third transition state in the aqueous cleavage of the Si-H bond of Si(GeH3)F2-H (a cluster model of SiGe) by HF2⁻, 3 further explicit waters, etchant at 1 mol/L, associative path; at this point: Si-H breaks and H transfer by ωB97M-V/SMD//B3LYP-D4 => Wiberg bond index of the Si–H bond to the leaving group 0.39, IAO net charge q(Si) of the central atom 1.62 e, IAO charge q(H) of the leaving atom -0.27 e
amorphous In-Ga-Zn-O (In:Ga:Zn = 3:2:1), Zn atom (neighbours O at 1.92, 1.94, 2.04 and 2.13 Å; nearest metal Ga at 3.02 Å), quenched, defect-free, sample ID 2 by r2SCAN ΔSCF (remark: not checked against measurements; a learned potential made the glass) => EB(Zn 2p) − ⟨EB(Zn 2p, defect-free film)⟩ 0.23 eV
fcc Ba, structure optimized with r2SCAN by r2SCAN+SOC + Boltzmann transport with a constant relaxation time (remark: the same calculation in r2SCAN missed its lab check on Hall coefficients for a constant mean free path; the lattice has imaginary phonons at 295 K in one or more functionals) => ordinary Hall coefficient for ωcτ ≪ 1 at 295 K (RH < 0 for electrons) 42.9 ×10⁻¹⁰ m³/C
OH-terminated m-HfO2(-111) (terminal OH: 2.3 nm⁻², bridging OH: 2.3 nm⁻²), C atom (in C2H7HfNO; bonded to 3 H and N; one of 2 alike) of the adsorbed product of the step (O)2Hf(NMe2)2* + H2O → (O)2Hf(NMe2)(OH)* + HNMe2 (earlier: Hf(NMe2)4 binds at O-H and loses NMe2 as HNMe2, then the grafted group loses NMe2 as HNMe2 to another O-H), coverage 0.76 × 10¹⁴ cm⁻² by r2SCAN+rVV10 (remark: the product may have lower forms) => length of the shortest carbon–hydrogen bond 1.09 Å, largest bonded C–H distance 1.10 Å, bond distance R(C–N) 1.47 Å, vertical distance above the highest heavy atom of the adsorbate-free surface 1.5 Å
C_Se in a puckered GeSe single layer without substrate by HSE (remark: the carrier is lower when delocalised; an unsure charge correction; such values missed their lab check) => (2+/+) defect level above the top of the valence band -0.40 eV, (2+/+) defect level below the bottom of the conduction band 2.31 eV, (+2/+1) charge transition level relative to the vacuum level -5.51 eV
alpha-Al2O3, magnesium-on-aluminum substitution, charge -1, atom: Al with 6 O at 1.89 to 1.93 Å, 2.7 Å from the defect by r²SCAN => ground-state Bader charge of Al 2.51 e, Al Bader charge variation ΔQ with respect to the perfect lattice 0.00 e
zinc-blende AlAs in F-43m, interstitial Cu, charge +1, no free-carrier scattering, 1e20 defects/cm³ by PBEsol (partly with r2SCAN force constants) + T-matrix and Boltzmann transport (remark: the same calculation in r2SCAN missed its lab check on dopants that give free carriers; the defect's scattering is probably a little low) => lattice thermal conductivity κL at room temperature with the defect modeled as a massless force-constant perturbation 45.9 W/(m K)
splitting of a free CHF2CN molecule into neutral CF2CN and H fragments, parent molecule: difluoroacetonitrile by ωB97M-V//ωB97X-D3(BJ) (remark: not checked against measurements) => energy required to break the bond at T = 0 K 4.06 eV